Within PBE, a neutral vacancy on the Mo sublattice (V(Mo)) (site 1 of 2) in Mo3W2 in C2/m (25-atom supercell) is found to have a density of states within about 0.4 eV of the Fermi level of 0.569 states/eV per atom.
the (0001) quartz-type GeO2 surface (7.7 Å thick layer) was studied in LDA (remark: doubtful: it includes the strain energy of another functional's geometry), where its surface energy equals 0.79 J/m2.